r2SCAN+rVV10 predicts that BiInSnBr<sub>6</sub> in #163 has a formation energy of -0.77 eV per atom.
r²SCAN predicts that CoIrAl<sub>2</sub> in #123 has a formation energy of -0.79 eV per atom.